Calculated properties

At the rMS-RPBEl level, Hf3N [P6322] shows a V/N of 17.3 Å3/atom.
According to r2SCAN meta-GGA, double perovskite PtLa2MgO6 has a computed energy gap of 2.60 eV.
According to HSE06 hybrid DFT, Ga6N3P2As [C222] has a computed widest band gap in the vicinity of the Fermi level of 1.543 eV and a computed E_gap (HOMO-LUMO) of 1.543 eV.
According to PBEsol+DMFT, CoFe3Ir4Zr4 [P2/m] has a largest long-lived d-shell local moment in the paramagnetic state of 1.574 μB, a largest instantaneous d-shell moment m_inst of 2.267 μB and a quasiparticle mass enhancement factor m*/m_b of 2.760.